Computed values

HfO2 (Pca21), complex formed by Zr replacing Hf and Y replacing Hf (ZrHf–YHf), charge +1, spin 1, about C1 symmetry, nucleus: Hf with 7 O at 2.05 to 2.21 Å, 4.2 Å from the atom with the most spin | DD-PBE0 on HSE06 geometries (remark: the electron may be partly the host's own; the isotropic part lacks core polarization) | isotropic component of the ¹⁷⁷Hf hyperfine tensor -10.8 MHz | ¹⁷⁷Hf anisotropic hyperfine parameter b (A∥ = a + 2b) 0.34 MHz